DFT results

Formula	Space group	Theory	Result
YPd3Zn2	P6/mmm	DFT-r2SCAN	electric field gradient V_zz at Zn -5.99 ×10²¹ V/m²; quadrupole asymmetry parameter for zinc 0.00; Zn quadrupolar coupling constant C_Q (absolute value) 17.7 MHz; highest nuclear quadrupole resonance frequency of zinc 5.30 MHz
Nb2CrMn3	R-3m, no. 166	DFT-r2SCAN	electric field gradient V_zz at Nb -3.23 ×10²¹ V/m²; quadrupole asymmetry parameter for niobium 0.00; Nb quadrupolar coupling constant C_Q (absolute value) 25.0 MHz; highest nuclear quadrupole resonance frequency of niobium 4.16 MHz; electric field gradient V_zz at Cr -1.68 ×10²¹ V/m²; quadrupole asymmetry parameter for chromium 0.00
YMnCo4	F-43m, no. 216	DFT-r2SCAN	electric field gradient V_zz at Y 0.00 ×10²¹ V/m²; electric field gradient V_zz at Mn 0.00 ×10²¹ V/m²; electric field gradient V_zz at Co -2.53 ×10²¹ V/m²; quadrupole asymmetry parameter for cobalt 0.00; Co quadrupolar coupling constant C_Q (absolute value) 25.7 MHz; highest nuclear quadrupole resonance frequency of cobalt 5.50 MHz
CaCo2SiB	I4mm, no. 107	DFT-r2SCAN	electric field gradient V_zz at Ca -2.42 ×10²¹ V/m²; quadrupole asymmetry parameter for calcium 0.00; Ca quadrupolar coupling constant C_Q (absolute value) 2.38 MHz; highest nuclear quadrupole resonance frequency of calcium 0.511 MHz; electric field gradient V_zz at Co 0.79 ×10²¹ V/m²; quadrupole asymmetry parameter for cobalt 0.40
Sc3IrZn	Cmcm, no. 63	DFT-r2SCAN	electric field gradient V_zz at Zn -0.15 ×10²¹ V/m²; quadrupole asymmetry parameter for zinc 0.40; Zn quadrupolar coupling constant C_Q (absolute value) 0.437 MHz; highest nuclear quadrupole resonance frequency of zinc 0.127 MHz
Ba6Au2NS	P21/c, no. 14	r²SCAN+rVV10	electric field gradient V_zz at N -0.79 ×10²¹ V/m²; quadrupole asymmetry parameter for nitrogen 0.81; N quadrupolar coupling constant C_Q (absolute value) 0.391 MHz; highest nuclear quadrupole resonance frequency of nitrogen 0.373 MHz; electric field gradient V_zz at S -0.68 ×10²¹ V/m²; quadrupole asymmetry parameter for sulfur 0.62
lithium tetrabromoaluminate	I-4, no. 82	r²SCAN+rVV10	electric field gradient V_zz at Li -0.007 ×10²¹ V/m²; quadrupole asymmetry parameter for lithium 0.00; Li quadrupolar coupling constant C_Q (absolute value) 0.0072 MHz; highest nuclear quadrupole resonance frequency of lithium 0.0036 MHz; electric field gradient V_zz at Al 0.084 ×10²¹ V/m²; quadrupole asymmetry parameter for aluminum 0.00
Rb2ScPaSe4	P2/m, no. 10	r²SCAN+rVV10	electric field gradient V_zz at Sc -0.37 ×10²¹ V/m²; quadrupole asymmetry parameter for scandium 0.38; Sc quadrupolar coupling constant C_Q (absolute value) 1.96 MHz; highest nuclear quadrupole resonance frequency of scandium 0.415 MHz
Cs2BeGeSe4	Fddd	r²SCAN+rVV10	electric field gradient V_zz at Cs 6.30 ×10²¹ V/m²; quadrupole asymmetry parameter for cesium 0.10; Cs quadrupolar coupling constant C_Q (absolute value) 0.522 MHz; highest nuclear quadrupole resonance frequency of cesium 0.112 MHz; electric field gradient V_zz at Be 0.023 ×10²¹ V/m²; quadrupole asymmetry parameter for beryllium 0.22
BaCaGaGeN	P21/m, no. 11	DFT-r2SCAN	electric field gradient V_zz at Ge -4.12 ×10²¹ V/m²; quadrupole asymmetry parameter for germanium 0.23; Ge quadrupolar coupling constant C_Q (absolute value) 19.5 MHz; highest nuclear quadrupole resonance frequency of germanium 3.24 MHz; electric field gradient V_zz at N 2.18 ×10²¹ V/m²; quadrupole asymmetry parameter for nitrogen 0.73
InCr5Se8	F-43m	DFT-r2SCAN	electric field gradient V_zz at In 0.00 ×10²¹ V/m²
Sn4SbTe7	P-3m1	r²SCAN+rVV10	electric field gradient V_zz at Sb 2.64 ×10²¹ V/m²; quadrupole asymmetry parameter for antimony 0.00; Sb quadrupolar coupling constant C_Q (absolute value) 34.6 MHz; highest nuclear quadrupole resonance frequency of antimony 10.4 MHz
Ni12GaGe3	P4/mmm, no. 123	DFT-r2SCAN	electric field gradient V_zz at Ga 0.03 ×10²¹ V/m²
InGa6Sn	Amm2	DFT-r2SCAN	electric field gradient V_zz at In 4.61 ×10²¹ V/m²; quadrupole asymmetry parameter for indium 0.59; In quadrupolar coupling constant C_Q (absolute value) 86.0 MHz; highest nuclear quadrupole resonance frequency of indium 13.9 MHz; electric field gradient V_zz at Sn -9.56 ×10²¹ V/m²; quadrupole asymmetry parameter for tin 0.15
Cs2RaAm2O7	I4/mmm, no. 139	DFT-r2SCAN	electric field gradient V_zz at Cs 2.45 ×10²¹ V/m²; quadrupole asymmetry parameter for cesium 0.00; Cs quadrupolar coupling constant C_Q (absolute value) 0.203 MHz; highest nuclear quadrupole resonance frequency of cesium 0.044 MHz; electric field gradient V_zz at Ra -6.10 ×10²¹ V/m²; quadrupole asymmetry parameter for radium 0.00
SrY2Se3	Immm, no. 71	r²SCAN+rVV10	electric field gradient V_zz at Sr -2.69 ×10²¹ V/m²; quadrupole asymmetry parameter for strontium 0.34; Sr quadrupolar coupling constant C_Q (absolute value) 19.8 MHz; highest nuclear quadrupole resonance frequency of strontium 3.27 MHz; electric field gradient V_zz at Y 2.50 ×10²¹ V/m²; quadrupole asymmetry parameter for yttrium 0.06
Sc3SiN	P4/mbm, no. 127	DFT-r2SCAN	electric field gradient V_zz at Si 2.87 ×10²¹ V/m²; quadrupole asymmetry parameter for silicon 0.21; electric field gradient V_zz at N 0.63 ×10²¹ V/m²; quadrupole asymmetry parameter for nitrogen 0.00; N quadrupolar coupling constant C_Q (absolute value) 0.310 MHz; highest nuclear quadrupole resonance frequency of nitrogen 0.233 MHz
scheelite-type rubidium perrhenate	-	DFT-r2SCAN	electric field gradient V_zz at Rb -1.58 ×10²¹ V/m²; quadrupole asymmetry parameter for rubidium 0.00; Rb quadrupolar coupling constant C_Q (absolute value) 5.11 MHz; highest nuclear quadrupole resonance frequency of rubidium 2.56 MHz; electric field gradient V_zz at Re 2.76 ×10²¹ V/m²; quadrupole asymmetry parameter for rhenium 0.00
Mg5VO6	C2/m	r²SCAN+U	electric field gradient V_zz at V 0.24 ×10²¹ V/m²; quadrupole asymmetry parameter for vanadium 0.25; V quadrupolar coupling constant C_Q (absolute value) 0.303 MHz; highest nuclear quadrupole resonance frequency of vanadium 0.065 MHz
La2Pd4SnSi3	P-4m2	DFT-r2SCAN	electric field gradient V_zz at La 5.58 ×10²¹ V/m²; quadrupole asymmetry parameter for lanthanum 0.20; La quadrupolar coupling constant C_Q (absolute value) 27.8 MHz; highest nuclear quadrupole resonance frequency of lanthanum 5.93 MHz; electric field gradient V_zz at Sn -18.1 ×10²¹ V/m²; quadrupole asymmetry parameter for tin 0.00
Y2Ni5C3	P4/mbm	DFT-r2SCAN	electric field gradient V_zz at Y 5.52 ×10²¹ V/m²; quadrupole asymmetry parameter for yttrium 0.29
Ca2Pd6Bi	C2/m	DFT-r2SCAN	electric field gradient V_zz at Ca 1.13 ×10²¹ V/m²; quadrupole asymmetry parameter for calcium 0.10; Ca quadrupolar coupling constant C_Q (absolute value) 1.12 MHz; highest nuclear quadrupole resonance frequency of calcium 0.239 MHz; electric field gradient V_zz at Bi -27.1 ×10²¹ V/m²; quadrupole asymmetry parameter for bismuth 0.42
Nb3AsSe3	P63/m, no. 176	DFT-r2SCAN	electric field gradient V_zz at Nb -0.93 ×10²¹ V/m²; quadrupole asymmetry parameter for niobium 0.29; Nb quadrupolar coupling constant C_Q (absolute value) 7.22 MHz; highest nuclear quadrupole resonance frequency of niobium 1.20 MHz; electric field gradient V_zz at As 0.07 ×10²¹ V/m²; quadrupole asymmetry parameter for arsenic 0.00
La3Rh3Zn	Cmcm, no. 63	DFT-r2SCAN	electric field gradient V_zz at Zn 9.32 ×10²¹ V/m²; quadrupole asymmetry parameter for zinc 0.52; Zn quadrupolar coupling constant C_Q (absolute value) 27.5 MHz; highest nuclear quadrupole resonance frequency of zinc 7.86 MHz